Simulation summary

- NbIrZn (P-62m, hexagonal), Mg on the Zn site, 1 out of 9: DFT (PBEsol) substitution energy 0.48 eV
- MgY2ScC (P4/mmm, tetragonal), Cd on the Sc site, 1 out of 6: optB88-vdW (remark: doubtful: it includes the strain energy of another functional's geometry) substitution energy 1.05 eV
- Mg2ZnO3 (I4/mmm, tetragonal), H on the O site (next to 2 Mg and 4 Zn), 1 out of 15: DFT (r2SCAN) substitution energy 6.55 eV
- Hf2ZrS4Se2 (P3m1, trigonal), As on the Se site (next to 3 Hf), 1 out of 8: optB88-vdW substitution energy 2.19 eV
- Co2AlSi2 (P-3m1), In substituting for Co, 1 in 12: SevenNet-0 (machine-learned potential) substitution energy 3.18 eV
- ilmenite-type ZnSiO3 (R-3), In substituting for Zn, 1 in 8: MACE-MPA-0+D3(BJ) (machine-learned potential) substitution energy 0.97 eV
- CdZnSi2As4 (I-4), Tl substituting for Cd, 1 in 5: optB88-vdW (remark: doubtful: it includes the strain energy of another functional's geometry) substitution energy 1.37 eV
- Pd3Te4 (C2/m, monoclinic), Se on the Te site (4-fold site), 1 out of 16: DFT (PBEsol) substitution energy 0.18 eV
- Nb12MoAl3 (Pmmm, orthorhombic), Hg on the Al site (site 1 of 2), 1 out of 6: DFT (r2SCAN) substitution energy 1.04 eV
- chalcopyrite silver aluminum sulfide, Rh on the Al site, 1 out of 8: PET-OMat-S+D3(BJ) (machine-learned potential) substitution energy 3.76 eV
- kotulskite (palladium monotelluride) (P6_3/mmc, hexagonal), P on the Te site, 1 out of 16: DFT (PBEsol) substitution energy 0.54 eV
- ordered Mg0.75Zn0.25O (P-43m, cubic), N on the O site, 1 out of 16: hybrid DFT (HSE06) (remark: doubtful: it includes the strain energy of another functional's geometry) substitution energy 6.08 eV
- stannite Cu2HgSnTe4, vanadium on the Sn site, 1 out of 4: DFT (PBEsol) (remark: doubtful) substitution energy 0.70 eV
- Sc3Ru2Co (C2/m, monoclinic), Mo on the Ru site, 1 out of 8: optPBE-vdW (remark: doubtful: it includes the strain energy of another functional's geometry) substitution energy 2.12 eV
- Sc2AuAg3 (P4mm, tetragonal), Cd on the Ag site (next to 5 Ag and 5 Sc), 1 out of 12: DFT (r2SCAN) substitution energy 0.04 eV
- ZrAgZn2 (Fm-3m, cubic), Al on the Zn site, 1 out of 16: r2SCAN+SOC substitution energy 0.07 eV
- Hf4Co7Ge6 (Im-3m, cubic), W on the Hf site, 1 out of 8: hybrid DFT (HSE06) (remark: doubtful: the cell isn't fully relaxed) substitution energy -3.16 eV
- BaNb7O9 (P4/mmm), Zn substituting for Nb (site 3 of 3), 1 in 14: MACE-MPA-0 (machine-learned potential) substitution energy 2.39 eV
- Mg2Pb3S5 (C2/m, monoclinic), Bi on the Mg site, 1 out of 6: DFT-LDA (remark: doubtful: it includes the strain energy of another functional's geometry) substitution energy 2.77 eV
- V2Ru (I4/mmm), Fe substituting for Ru, 1 in 9: DFT (r2SCAN) substitution energy 1.22 eV
- LiNbO3-type zinc metatitanate, Pb on the Ti site, 1 out of 8: hybrid DFT (HSE06) substitution energy 7.80 eV
- MnAu2Ag (I-4m2, tetragonal), Ni on the Ag site, 1 out of 9: DFT (r2SCAN) substitution energy 0.14 eV
- Rh2Pd (I4/mmm, tetragonal), Cu on the Rh site, 1 out of 18: AM05 (remark: doubtful: it includes the strain energy of another functional's geometry) substitution energy 0.20 eV
- Y3SbO7 (Cmcm), Hf substituting for Y (8-fold site), 1 in 12: DFT (r2SCAN) (remark: doubtful: two programs disagree under PBEsol) substitution energy 2.51 eV